First-principles data

## bare alpha-Al2O3 (0001), surface O atom (bonded to 3 Al, and to Ta of the adsorbate; level with the adsorbate-free surface's top heavy atom; one of 3 alike) beside intact adsorbed TaF5, areal coverage of 0.73 per square nanometer
r2SCAN+rVV10 results
smallest bond length d(O–Al): 1.81 Å
longest O-Al bond distance: 2.05 Å
O–Ta bond length to the adsorbate: 2.22 Å